{"formula": "Mg3SSe2", "sg": "P-3m1", "case": "(10-10) surface, 6.6 Å film", "xc": "HSE06@PBE", "calculated Eg^dir [eV]": 1.783}